Calculated properties

TaNbMo2 in P4/mmm, (110) surface, 6.8 Å film
functional: rMS-RPBEl
remark: doubtful: it includes the strain energy of another functional's geometry
surface energy per unit area: 2.88 J/m²

Co2Ag3Al3 in Cm, (010) surface, 7.2 Å film
functional: DFT (PBEsol)
surface energy per unit area: 1.70 J/m²

(010) ordered MgGe0.5Si0.5O3 surface in P21/c, monoclinic, 10.1 Å thin film
functional: r2SCAN+rVV10
surface energy per unit area: 1.79 J/m²

strontium titanate (SrTiO3) in R-3, rhombohedral, (11-20) surface plane, 10.7 Å thin film
functional: MACE-MPA-0 (machine-learned potential)
surface energy per unit area: 0.54 J/m²

ScNb2B4 in Immm, (100) surface, 7.8 Å film
functional: PET-OMAD-S (machine-learned potential)
surface energy per unit area: 3.44 J/m²

(11-20) Y2SSeH2 surface in P-3m1, trigonal, 7.5 Å thin film
functional: PET-OMAD-S (machine-learned potential)
surface energy per unit area: 1.15 J/m²

(010) TiFeSi surface in Pnma, orthorhombic, 9.7 Å thin film
functional: DFT (LDA)
remark: doubtful: it includes the strain energy of another functional's geometry
surface energy per unit area: 3.06 J/m²

(010) Bi5Sb7 surface in Cm, monoclinic, 19.9 Å thin film
functional: DFT (r2SCAN)
surface energy per unit area: 0.49 J/m²

(11-20) ScSH surface in P-6m2, hexagonal, 3.5 Å thin film
functional: hybrid DFT (HSE06)
surface energy per unit area: 0.75 J/m²

(010) HgZn2Te3 surface in Imm2, orthorhombic, 19.7 Å thin film
functional: DFT (LDA)
remark: doubtful: it includes the strain energy of another functional's geometry
surface energy per unit area: 0.41 J/m²

(100) MgCo2B2 surface in I4/mmm, tetragonal, 3.4 Å thin film
functional: DFT (PBEsol)
surface energy per unit area: 2.65 J/m²

(100) Pb4SnS5 surface in I4/m, tetragonal, 18.6 Å thin film
functional: DFT (r2SCAN)
remark: doubtful: the cells may differ in a second way, such as a distortion that only some of them made, so their differences needn't come from the stated change
surface energy per unit area: 0.25 J/m²

HfTaGaC in P-3m1, (10-10) surface, 13.7 Å film
functional: DFT (r2SCAN)
surface energy per unit area: 2.77 J/m²

(001) SrMg4Ag2 surface in P42/mnm, tetragonal, 4.6 Å thin film
functional: DFT (PBEsol)
surface energy per unit area: 0.84 J/m²

(110) Sr5AgZn4 surface in P4/mmm, tetragonal, 8.1 Å thin film
functional: hybrid DFT (HSE06)
remark: doubtful: it includes the strain energy of another functional's geometry
surface energy per unit area: 0.54 J/m²

(11-20) Sr2NiCuP2 surface in P-6m2, hexagonal, 7.9 Å thin film
functional: PET-OMat-S (machine-learned potential)
surface energy per unit area: 0.90 J/m²

(110) Sc2CuS surface in Cmcm, orthorhombic, 10.5 Å thin film
functional: HSEsol
remark: doubtful: it includes the strain energy of another functional's geometry
surface energy per unit area: 1.54 J/m²

(010) CsRb2LaF6 surface in C2/m, monoclinic, 10.5 Å thin film
functional: r2SCAN+SOC
remark: doubtful: it includes the strain energy of another functional's geometry
surface energy per unit area: 0.24 J/m²

(11-20) La5NS4 surface in R-3m, rhombohedral, 4.0 Å thin film
functional: r2SCAN+SOC
remark: doubtful: it includes the strain energy of another functional's geometry
surface energy per unit area: 1.01 J/m²

(110) half-Heusler ZrNiGe surface, 6.2 Å thin film
functional: DFT (PBEsol)
surface energy per unit area: 2.32 J/m²

TiV3 in P4/nmm, (100) surface, 7.5 Å film
functional: DFT (PBEsol)
surface energy per unit area: 2.40 J/m²

(11-20) Cd2SnS2Se surface in P3m1, trigonal, 7.9 Å thin film
functional: SOGGA
remark: doubtful: it includes the strain energy of another functional's geometry
surface energy per unit area: 0.48 J/m²

(111) Zr2Ir6B surface in Fm-3m, cubic, 9.3 Å thin film
functional: r2SCAN+SOC
remark: doubtful: it includes the strain energy of another functional's geometry
surface energy per unit area: 2.50 J/m²

PtNiCu3 in Imm2, (010) surface, 7.0 Å film
functional: hybrid DFT (HSE06)
remark: doubtful: it includes the strain energy of another functional's geometry
surface energy per unit area: 1.62 J/m²